DFT results

PBE0-D3(BJ)//ωB97X-D3(BJ) predicts that the gas-phase silylation PtCl2(CO)2 + SiH2Cl2 → Pt(SiHCl2)Cl(CO)2 + HCl (remark: not checked against measurements; a lower saddle may exist) has an enthalpy of the singlet transition state for step 1 of 2 relative to the separated reactants at 298 K of 108.5 kJ mol⁻¹. RPBE//rev-vdW-DF2 gives the reaction RhF* → Rh* + F* on Si-terminated MnP-type RhSi(011) (axes b < a < c) (remark: a bond is so stretched that an adsorbate may be little more than its pieces) an E$_{a}$ from the adsorbed reactant of 0.26 eV.